First-principles data

According to r2SCAN meta-GGA, CrMg2B6 (Pbam) has a mean Bader basin volume (Mg) of 4.9 Å³, a mean Bader basin volume (Cr) of 9.7 Å³ and a mean Bader basin volume (B) of 10.5 Å³.
According to r2SCAN meta-GGA, NaPdPu2S4 (Cmcm) has a mean Bader basin volume (Na) of 10.5 Å³, a mean Bader basin volume (Pd) of 19.5 Å³, a mean Bader basin volume (Pu) of 19.6 Å³ and a mean Bader basin volume (S) of 28.3 Å³.
At the r2SCAN meta-GGA level, Sn3Th5 (P6_3/mcm) shows a mean Bader basin volume (Th) of 29.8 Å³ and a mean Bader basin volume (Sn) of 33.8 Å³.
At the r2SCAN+rVV10 level, BaAuP (P63/mmc) shows a mean Bader basin volume (Ba) of 25.4 Å³, a mean Bader basin volume (Au) of 25.9 Å³ and a mean Bader basin volume (P) of 24.8 Å³.
According to r2SCAN meta-GGA, PdMg6Sb2 (P-62m) has a mean Bader basin volume (Mg) of 7.6 Å³, a mean Bader basin volume (Pd) of 51.0 Å³ and a mean Bader basin volume (Sb) of 50.5 Å³.
According to r2SCAN+U, OsFe2BiO8 (Cmmm) has a mean Bader basin volume (Bi) of 13.8 Å³, a mean Bader basin volume (Fe) of 7.8 Å³, a mean Bader basin volume (Os) of 10.2 Å³ and a mean Bader basin volume (O) of 12.3 Å³.
At the r2SCAN+U level, manganese cordierite Al4Mn2Si5O18 shows a mean Bader basin volume (Mn) of 10.8 Å³, a mean Bader basin volume (Al) of 3.5 Å³, a mean Bader basin volume (Si) of 2.8 Å³ and a mean Bader basin volume (O) of 17.5 Å³.
According to r2SCAN meta-GGA, Pd15HfY4 (P4/mmm) has a mean Bader basin volume (Y) of 13.2 Å³, a mean Bader basin volume (Hf) of 12.5 Å³ and a mean Bader basin volume (Pd) of 18.2 Å³.
According to r2SCAN meta-GGA, InAg2F6 (P2_1/c) has a mean Bader basin volume (Ag) of 17.6 Å³, a mean Bader basin volume (In) of 11.3 Å³ and a mean Bader basin volume (F) of 15.3 Å³.
According to r2SCAN+rVV10, C12H12BrNO5 (P21) has a mean Bader basin volume (C) of 9.3 Å³, a mean Bader basin volume (H) of 5.8 Å³, a mean Bader basin volume (O) of 15.9 Å³, a mean Bader basin volume (N) of 7.2 Å³ and a mean Bader basin volume (Br) of 36.8 Å³.
At the r2SCAN+rVV10 level, C7H15BF3N3O3S (P-1) shows a mean Bader basin volume (F) of 14.7 Å³.
At the r2SCAN+rVV10 level, C7H11ClCuN2O (P-1) shows a mean Bader basin volume (N) of 10.7 Å³, a mean Bader basin volume (H) of 6.2 Å³, a mean Bader basin volume (Cu) of 13.6 Å³, a mean Bader basin volume (C) of 9.2 Å³, a mean Bader basin volume (O) of 12.7 Å³ and a mean Bader basin volume (Cl) of 30.9 Å³.
At the r2SCAN meta-GGA level, Au5Rb8Cl (I-4) shows a mean Bader basin volume (Rb) of 30.5 Å³, a mean Bader basin volume (Au) of 51.7 Å³ and a mean Bader basin volume (Cl) of 41.3 Å³.
According to r2SCAN meta-GGA, AlGaPt4Sc2 (P-3m1) has a mean Bader basin volume (Sc) of 10.4 Å³, a mean Bader basin volume (Pt) of 23.9 Å³, a mean Bader basin volume (Ga) of 13.1 Å³ and a mean Bader basin volume (Al) of 6.7 Å³.
According to r2SCAN meta-GGA, AuScGe (Pnma) has a mean Bader basin volume (Sc) of 11.5 Å³, a mean Bader basin volume (Au) of 23.0 Å³ and a mean Bader basin volume (Ge) of 20.1 Å³.
At the r2SCAN meta-GGA level, chalcopyrite copper aluminum disulfide (I-42d) shows a mean Bader basin volume (Cu) of 13.8 Å³, a mean Bader basin volume (Al) of 5.2 Å³ and a mean Bader basin volume (S) of 27.2 Å³.
According to r2SCAN+rVV10, rhombohedral bismuth triiodide (R-3) has a mean Bader basin volume (Bi) of 24.4 Å³ and a mean Bader basin volume (I) of 48.8 Å³.
According to r2SCAN meta-GGA, SnZn2Rh4Mg (P4/mmm) has a mean Bader basin volume (Mg) of 5.0 Å³, a mean Bader basin volume (Rh) of 18.4 Å³, a mean Bader basin volume (Zn) of 11.3 Å³ and a mean Bader basin volume (Sn) of 14.2 Å³.
According to r2SCAN meta-GGA, YMg5Pd (Cmcm) has a mean Bader basin volume (Y) of 19.2 Å³, a mean Bader basin volume (Mg) of 17.5 Å³ and a mean Bader basin volume (Pd) of 47.7 Å³.
According to r2SCAN meta-GGA, BaMg4Au4 (P42/nmc) has a mean Bader basin volume (Ba) of 28.8 Å³, a mean Bader basin volume (Mg) of 7.1 Å³ and a mean Bader basin volume (Au) of 37.8 Å³.
According to r2SCAN meta-GGA, GaYbLiF6 (P-31c) has a mean Bader basin volume (Li) of 2.9 Å³, a mean Bader basin volume (Yb) of 15.4 Å³, a mean Bader basin volume (Ga) of 6.5 Å³ and a mean Bader basin volume (F) of 14.5 Å³.
According to r2SCAN+U, RbTlUCl6 (P-31c) has a mean Bader basin volume (Rb) of 29.7 Å³, a mean Bader basin volume (Tl) of 33.6 Å³, a mean Bader basin volume (U) of 19.1 Å³ and a mean Bader basin volume (Cl) of 36.4 Å³.
According to r2SCAN meta-GGA, Pu2H2TeSe (P-3m1) has a mean Bader basin volume (Pu) of 20.1 Å³, a mean Bader basin volume (H) of 7.4 Å³, a mean Bader basin volume (Te) of 32.9 Å³ and a mean Bader basin volume (Se) of 27.2 Å³.
At the r2SCAN meta-GGA level, Al3Ni2Ca (P6/mmm) shows a mean Bader basin volume (Ca) of 13.0 Å³, a mean Bader basin volume (Ni) of 23.3 Å³ and a mean Bader basin volume (Al) of 12.0 Å³.
According to r2SCAN+rVV10, GdFrGeS4 (P2_12_12_1) has a mean Bader basin volume (Fr) of 42.9 Å³, a mean Bader basin volume (Gd) of 16.9 Å³, a mean Bader basin volume (Ge) of 12.1 Å³ and a mean Bader basin volume (S) of 31.0 Å³.
At the r2SCAN meta-GGA level, AuFeNb2 (P4/mmm) shows a mean Bader basin volume (Nb) of 14.9 Å³, a mean Bader basin volume (Fe) of 13.8 Å³ and a mean Bader basin volume (Au) of 20.8 Å³.
According to r2SCAN+rVV10, PuBi3Tl3S8 (R-3m) has a mean Bader basin volume (Tl) of 30.4 Å³, a mean Bader basin volume (Bi) of 22.1 Å³, a mean Bader basin volume (Pu) of 18.9 Å³ and a mean Bader basin volume (S) of 29.5 Å³.
At the r2SCAN meta-GGA level, NaAsP2O8 (C2/m) shows a mean Bader basin volume (Na) of 9.3 Å³, a mean Bader basin volume (As) of 5.5 Å³, a mean Bader basin volume (P) of 2.9 Å³ and a mean Bader basin volume (O) of 14.8 Å³.
At the r2SCAN meta-GGA level, ScAg2 (Cmcm) shows a mean Bader basin volume (Sc) of 11.6 Å³ and a mean Bader basin volume (Ag) of 22.4 Å³.
At the r2SCAN meta-GGA level, Al3Mn2Cr4C3 (C2/c) shows a mean Bader basin volume (Cr) of 10.8 Å³, a mean Bader basin volume (Mn) of 11.9 Å³, a mean Bader basin volume (Al) of 13.6 Å³ and a mean Bader basin volume (C) of 9.6 Å³.
According to r2SCAN meta-GGA, AgPd14Zr (P4/mmm) has a mean Bader basin volume (Zr) of 12.1 Å³, a mean Bader basin volume (Pd) of 15.6 Å³ and a mean Bader basin volume (Ag) of 14.8 Å³.
According to r2SCAN meta-GGA, PdMnHf4 (P4/mmm) has a mean Bader basin volume (Hf) of 18.4 Å³, a mean Bader basin volume (Mn) of 20.1 Å³ and a mean Bader basin volume (Pd) of 22.1 Å³.